At the HSE12s level, the (11-20) facet of Mg3Y4Bi in R-3m (10.6 Å film) shows a work function of 3.63 eV.
According to HSEsol, the (001) facet of Sc6Ru5Sn in Immm (13.5 Å film) has a work function of 3.96 eV.
At the PBEsol level, the (100) surface of CaMnAsH in P4/nmm (3.8 Å film) shows a work function of 3.57 eV.
At the PBEsol level, the (11-20) facet of FePtPdNi in R3m (8.0 Å film) shows a work function of 4.82 eV.